Task: estimate the rev-vdW-DF2 result for the reaction BH2N(CH3)2* → N(CH3)2* + BH2* on Mo(111).
Answer: B-N distance in the transition state (breaking bond) 2.21 Å, magnitude of the transition state's imaginary frequency (rigid slab) 307 cm-1, net Bader charge on the adsorbate in the transition state -0.99 e and zero-point correction to the forward barrier -0.07 eV

Q: What does rev-vdW-DF2 give for the reaction BN* → B* + N* on Si-terminated tetragonal WSi2(112) (remark: the surface itself rearranges)?
A: The B-N distance in the transition state (breaking bond) is 2.10 Å, the magnitude of the transition state's imaginary frequency (rigid slab) is 331 cm-1, the net Bader charge on the adsorbate in the transition state is -2.69 e and the zero-point correction to the forward barrier is -0.05 eV.

Q: What does rev-vdW-DF2 give for the reaction BHN(CH3)2* → N(CH3)2* + BH* on W(110)?
A: The B-N distance in the transition state (breaking bond) is 2.31 Å, the magnitude of the transition state's imaginary frequency (rigid slab) is 274 cm-1, the net Bader charge on the adsorbate in the transition state is -0.92 e and the zero-point correction to the forward barrier is -0.09 eV.

Task: estimate the rev-vdW-DF2 result for the decomposition BN* → B* + N* on the Si-terminated RhSi(011) slab (MnP prototype, axes b < a < c).
Answer: B-N distance in the transition state (breaking bond) 2.24 Å, magnitude of the transition state's imaginary frequency (rigid slab) 153 cm-1, net Bader charge on the adsorbate in the transition state -1.64 e and zero-point correction to the forward barrier -0.06 eV